crystal	case	functional	remark	O 1s E_B(defective) − E_B(pristine) in the initial-state picture for an atom 2.4 Å from the defect centre [eV]	O 1s E_B(defective) − E_B(pristine) in the initial-state picture for an atom 3.6 Å from the defect centre [eV]
monoclinic HfO2	In substitutional on Hf (In_Hf), in the q = -1 charge state	DFT-r2SCAN	such values missed their lab check	-0.49	-0.21